{"formula": "GeMoO4", "sg": "C2/m", "case": "partner: Au(111)", "xc": "r²SCAN", "work of adhesion to Au(111) by r2SCAN [J/m²]": 0.26, "wetting ratio with Au(111) by r2SCAN": 0.15, "energy of the interface with Au(111) by r2SCAN [J/m²]": 1.56}
{"formula": "PdSn5O12", "sg": "P2/m", "case": "partner: Au(111)", "xc": "r²SCAN", "work of adhesion to Au(111) by r2SCAN [J/m²]": 0.45, "wetting ratio with Au(111) by r2SCAN": 0.26}
{"formula": "aluminum vanadium oxide (AlV₃O₉)", "sg": "C2/c, #15", "xc": "r²SCAN", "work of adhesion to Au(111) by r2SCAN [J/m²]": 0.29, "energy of the interface with Au(111) by r2SCAN [J/m²]": 1.17, "wetting ratio with Au(111) by r2SCAN": 0.17}